Simulation summary

crystal & symmetry & functional & volumetric mass density [g/cc] & formation energy ΔE$_{cp}$ relative to the most competing phases [meV per atom] & cohesion energy [eV atom⁻¹] & D(E$_F$) [per eV per atom] \\
\hline
Na$_6$Au$_2$Zn & R-3m & DFT (r2SCAN) & 4.43 & 16 & 1.83 & 0.22 \\